According to r²SCAN+rVV10, polar orthorhombic (Pca21) ZrO2 with Al on 6.25% of the cation sites, Si on 3.12% of the cation sites and compensating vacancies on 1.56% of the O sites (stress-free, one quasi-random Zr29Al2SiO63 cell, lowest unconstrained path found for polarization reversal in 32 formula units) (remark: not checked against measurements; the polar phase is strongly distorted) has a switching barrier E_b of 74.0 meV per formula unit. According to PBEsol, wurtzite GaN alloyed with Mg and Ti at 16.7% and 16.7% of the cation sites, respectively ((0001) film at 0% biaxial strain, one quasi-random Ga32Mg8Ti8N48 cell, lowest unconstrained path found for polarization reversal in 48 formula units) (remark: not checked against measurements) has a switching barrier E_b of 88.5 meV per formula unit. According to LDA, Pca2₁ ZrO2 with an uncompensated oxygen-vacancy concentration of 1.56% of the O sublattice ((001) film at -2% biaxial strain, Zr32O63 cell, uniform polarization reversal with oxygen crossing the cation planes, through Pbcm) (remark: not checked against measurements) has a switching barrier E_b of 106.4 meV per formula unit, an energy offset of the reversed-polarization state from the starting state, without dopant migration of 0.2 meV per formula unit and a spontaneous polarization P_s (half the switched charge along c) of 64.9 μC/cm². According to PBEsol, polar o-Hf0.25Zr0.75O2 with 6.25% of the cations replaced by Mg and 3.12% of the O sites left vacant as compensation (stress-free, one quasi-random Zr23Hf7Mg2O62 cell, lowest unconstrained path found for polarization reversal in 32 formula units) (remark: not checked against measurements) has a switching barrier E_b of 18.3 meV per formula unit. According to PBEsol, polar o-Hf0.75Zr0.25O2 with 6.25% of the cations replaced by Gd and 1.56% of the O sites left vacant as compensation (stress-free, one quasi-random Hf23Zr7Gd2O63 cell, uniform polarization reversal with the polar and spacer layers swapping roles) (remark: not checked against measurements) has a switching barrier E_b of 54.4 meV per formula unit, an energy offset of the reversed-polarization state from the starting state, without dopant migration of 19.4 meV per formula unit and a spontaneous polarization P_s (half the switched charge along c) of 48.9 μC/cm². According to HSE06 on r²SCAN+rVV10 geometries, polar o-Hf0.25Zr0.75O2 with 12.5% of the cations replaced by Sc and 3.12% of the O sites left vacant as compensation (stress-free, one quasi-random Zr21Hf7Sc4O62 cell, lowest unconstrained path found for polarization reversal in 32 formula units) (remark: not checked against measurements; its saddle is one of uniform reversal) has a switching barrier E_b of 13.3 meV per formula unit. According to LDA, ZrO2 (polar orthorhombic, No. 29) doped with Sc on 6.25% of cation sites and H on 3.12% of anion sites (stress-free, one quasi-random Zr30Sc2O62H2 cell, lowest unconstrained path found for polarization reversal in 32 formula units) (remark: not checked against measurements; its saddle is one of uniform reversal) has a switching barrier E_b of 35.1 meV per formula unit. According to r2SCAN, HfO2 (polar orthorhombic, No. 29) doped with Sc on 6.25% of cation sites and H on 3.12% of anion sites (stress-free, one quasi-random Hf30Sc2O62H2 cell, uniform polarization reversal with the polar and spacer layers swapping roles) (remark: not checked against measurements; another path to the same state is lower) has a switching barrier E_b of 75.4 meV per formula unit. According to r²SCAN+rVV10, the polar o-phase of ZrO2 (Pca2₁) ((011) film at +3% biaxial strain, uniform polarization reversal with oxygen crossing the cation planes, through Pbcm) (remark: not checked against measurements) has a switching barrier E_b of 131.5 meV per formula unit, a spontaneous polarization P_s (half the switched charge along c) of 73.1 μC/cm² and an out-of-plane spontaneous polarization of 50.1 μC/cm². According to LDA, polar orthorhombic (Pca21) HfO2 with Ho on 12.5% of the cation sites and compensating vacancies on 3.12% of the O sites (stress-free, one quasi-random Hf28Ho4O62 cell, lowest unconstrained path found for polarization reversal in 32 formula units) (remark: not checked against measurements; its saddle is one of uniform reversal) has a switching barrier E_b of 31.7 meV per formula unit. At the r²SCAN+rVV10 level, wurtzite AlN alloyed with Mg and Si at 16.7% and 16.7% of the cation sites, respectively ((0001) film at +2% biaxial strain, one quasi-random Al32Mg8Si8N48 cell, lowest unconstrained path found for polarization reversal in 48 formula units) (remark: not checked against measurements) shows a switching barrier E_b of 79.6 meV per formula unit. According to r²SCAN+rVV10, wurtzite GaN with 4.17% of the anions replaced by As (stress-free, Ga48N46As2 cell, uniform polarization reversal through the layered hexagonal structure) (remark: not checked against measurements) has a switching barrier E_b of 515.8 meV per formula unit, an energy offset of the reversed-polarization state from the starting state, without dopant migration of 0.0 meV per formula unit and a spontaneous polarization P_s (half the switched charge along c) of 130.8 μC/cm². According to r2SCAN, wurtzite Al0.75Sc0.25N with Zr on 6.25% of the cation sites and compensating vacancies on 2.08% of the cation sites ((0001) film at +2% biaxial strain, one quasi-random Al32Sc12Zr3N48 cell, uniform polarization reversal through the layered hexagonal structure) (remark: not checked against measurements) has a switching barrier E_b of 112.9 meV per formula unit, an energy offset of the reversed-polarization state from the starting state, without dopant migration of 8.1 meV per formula unit and a spontaneous polarization P_s (half the switched charge along c) of 88.6 μC/cm². According to LDA, wurtzite GaN alloyed with Mg and Ta at 8.33% and 4.17% of the cation sites, respectively (stress-free, one quasi-random Ga42Mg4Ta2N48 cell, uniform polarization reversal through the layered hexagonal structure) (remark: not checked against measurements) has a switching barrier E_b of 384.1 meV per formula unit, an energy offset of the reversed-polarization state from the starting state, without dopant migration of 3.3 meV per formula unit and a spontaneous polarization P_s (half the switched charge along c) of 133.1 μC/cm². At the HSE06 on r²SCAN+rVV10 geometries level, polar orthorhombic (Pca21) Hf0.5Zr0.5O2 with Sr on 6.25% of the cation sites and Nb on 12.5% of the cation sites (stress-free, one quasi-random Hf13Zr13Nb4Sr2O64 cell, lowest unconstrained path found for polarization reversal in 32 formula units) (remark: not checked against measurements; its saddle is one of uniform reversal) shows a switching barrier E_b of 24.2 meV per formula unit. At the r2SCAN level, wurtzite GaN alloyed with Zn and Si at 8.33% and 8.33% of the cation sites, respectively ((0001) film at +2% biaxial strain, one quasi-random Ga40Zn4Si4N48 cell, uniform polarization reversal through the layered hexagonal structure) (remark: not checked against measurements) shows a switching barrier E_b of 461.5 meV per formula unit, an energy offset of the reversed-polarization state from the starting state, without dopant migration of 0.7 meV per formula unit and a spontaneous polarization P_s (half the switched charge along c) of 127.8 μC/cm². According to r²SCAN+rVV10, polar orthorhombic (Pca21) ZrO2 with Sc on 12.5% of the cation sites and Mo on 6.25% of the cation sites (stress-free, one quasi-random Zr26Sc4Mo2O64 cell, uniform polarization reversal with oxygen crossing the cation planes, through Pbcm) (remark: not checked against measurements) has a switching barrier E_b of 141.6 meV per formula unit, an energy offset of the reversed-polarization state from the starting state, without dopant migration of 0.2 meV per formula unit and a spontaneous polarization P_s (half the switched charge along c) of 71.3 μC/cm². According to r²SCAN+rVV10, AlN in the wurtzite structure with 12.5% Mg and 12.5% Hf cation substitution and sequential dopant filling of adjacent basal planes (stress-free, Al36Mg6Hf6N48 cell, lowest unconstrained path found for polarization reversal in 48 formula units) (remark: not checked against measurements) has a switching barrier E_b of 82.3 meV per formula unit. According to LDA, wurtzite ZnS with 4.17% Cd on the cation sublattice (stress-free, one quasi-random Zn46Cd2S48 cell, uniform polarization reversal through the layered hexagonal structure) (remark: not checked against measurements) has a switching barrier E_b of 354.7 meV per formula unit, an energy offset of the reversed-polarization state from the starting state, without dopant migration of 0.0 meV per formula unit and a spontaneous polarization P_s (half the switched charge along c) of 65.6 μC/cm². At the LDA level, polar orthorhombic (Pca21) Hf0.5Zr0.5O2 with Ba on 3.12% of the cation sites and compensating vacancies on 1.56% of the O sites ((001) film at 0% biaxial strain, one quasi-random Zr16Hf15BaO63 cell, uniform polarization reversal with oxygen crossing the cation planes, through Pbcm) (remark: not checked against measurements) shows a switching barrier E_b of 144.2 meV per formula unit, an energy offset of the reversed-polarization state from the starting state, without dopant migration of 0.5 meV per formula unit and a spontaneous polarization P_s (half the switched charge along c) of 63.8 μC/cm². According to r²SCAN+rVV10, wurtzite AlN with 8.33% Y on the cation sublattice ((0001) film at +3% biaxial strain, one quasi-random Al44Y4N48 cell, lowest unconstrained path found for polarization reversal in 48 formula units) (remark: not checked against measurements) has a switching barrier E_b of 62.0 meV per formula unit. At the LDA level, wurtzite ZnO with 16.7% Co on the cation sublattice (stress-free, one quasi-random Zn40Co8O48 cell, lowest unconstrained path found for polarization reversal in 48 formula units) (remark: not checked against measurements; a structure has almost no gap, so the k-mesh may be too coarse) shows a switching barrier E_b of 66.3 meV per formula unit. According to LDA, polar o-HfO2 with 6.25% of the cations replaced by Y and 1.56% of the O sites left vacant as compensation ((111) film at 0% biaxial strain, one quasi-random Hf30Y2O63 cell, lowest unconstrained path found for polarization reversal in 32 formula units) (remark: not checked against measurements) has a switching barrier E_b of 49.1 meV per formula unit. At the PBEsol level, Y/Mo co-substituted Pca2₁ ZrO2 (Y on 6.25% of cation sites, Mo on 3.12% of cation sites) (stress-free, one quasi-random Zr29Y2MoO64 cell, uniform polarization reversal with oxygen crossing the cation planes, through Pbcm) (remark: not checked against measurements) shows a switching barrier E_b of 131.0 meV per formula unit, an energy offset of the reversed-polarization state from the starting state, without dopant migration of 1.3 meV per formula unit and a spontaneous polarization P_s (half the switched charge along c) of 66.8 μC/cm².